{"formula": "monoclinic ReNbO4Br4", "sg": "#5", "xc": "r2SCAN+rVV10", "energy of formation [eV/atom]": -1.47}
{"formula": "tetragonal gold iridium fluoride AuIrF8", "sg": "#113", "xc": "PBE", "volume [Å³/atom]": 20.4}
{"formula": "Sr2Ga3", "sg": "Cmcm", "xc": "r2SCAN", "net moment [μB/atom]": 0.00}
{"formula": "LuAl(BO3)2", "sg": "R-3", "xc": "r2SCAN", "electronic permittivity by r2SCAN": 3.19}
{"formula": "trigonal Hf2Ba2KSbO9", "sg": "#164", "xc": "r2SCAN", "net moment [μB/atom]": 0.00}
{"formula": "rhombohedral manganese hexafluorotitanate", "sg": "#148", "xc": "r2SCAN", "density [g/cm³]": 3.27, "energy above competing phases [meV/atom]": -69, "cohesive energy [eV/atom]": 5.07, "experiment": "MnTiF6 (VF3 type, R-3c): density = 3.09 g/cm³ (powder, X-ray density)"}
{"formula": "RbBeSb", "sg": "C2/m", "xc": "r2SCAN+rVV10", "density [g/cm³]": 3.87, "energy above competing phases [meV/atom]": 31, "cohesive energy [eV/atom]": 2.85}
{"formula": "hexagonal cesium copper telluride CsCuTe", "sg": "#194", "xc": "HSE06", "calculated least direct gap [eV]": 1.49}